Simulation summary

Compound, Space group, Case, Method, Remark, Surface energy σ [J/m²]
YPdAs, Pnma, "(100) surface, 3.5 Å film", DFT (PBEsol), -, 1.41
tetragonal Cu₅Mo(110), #123, 7.2 Å film, DFT (PBEsol), -, 2.07
Cs4CaF5, I4/m, "(001) surface, 9.0 Å film", DFT (LDA), doubtful: it includes the strain energy of another functional's geometry, 0.41
orthorhombic Ag₂Se₃Si(100), #36, 6.0 Å film, revTPSS, doubtful: it includes the strain energy of another functional's geometry, 0.08
tetragonal Co₄NbTi₅(110), #123, 6.3 Å film, DFT (r2SCAN), doubtful, 2.23
rhombohedral Ni₂PdSc₄Zn(10-10), #166, 3.9 Å film, DFT (r2SCAN), -, 1.47
Mg7In2, P-31m, "(11-20) surface, 8.3 Å film", DFT (r2SCAN), "doubtful: the cells may differ in a second way, such as a distortion that only some of them made, so their differences needn't come from the stated change", 0.64
tetragonal CaLa₄Zn₅(110), #123, 5.2 Å film, hybrid DFT (HSE06), doubtful: it includes the strain energy of another functional's geometry, 0.84
InNiO3, Pnma, "(001) surface, 7.6 Å film", DFT (LDA), doubtful: it includes the strain energy of another functional's geometry, 1.79
orthorhombic Ga₂N₅Sc₃(001), #71, 7.7 Å film, rMS-RPBEl, doubtful: it includes the strain energy of another functional's geometry, 2.52
cubic AlLi₂Pt(110), #216, 6.4 Å film, hybrid DFT (HSE06), doubtful: it includes the strain energy of another functional's geometry, 1.12
cubic HfRuSb(110), #216, 17.7 Å film, r²SCAN+SOC, -, 1.54
Hf4TiN4, I4/m, "(001) surface, 6.8 Å film", DFT (r2SCAN), -, 1.67
tetragonal BiHfZr(110), #107, 13.2 Å film, r²SCAN+SOC, doubtful: it includes the strain energy of another functional's geometry, 1.25
rhombohedral LaPSZn(11-20), #166, 10.8 Å film, SG4, doubtful: it includes the strain energy of another functional's geometry, 0.55
Sr4PbS5, I4/mmm, "(100) surface, 6.3 Å film", PET-MAD-S 1.6 (machine-learned potential), -, 0.95